Computed values

We ran r2SCAN meta-GGA on Sc7GeS5 [Cmcm] and found that its net magnetic moment μ is 0.0 Bohr magnetons per atom.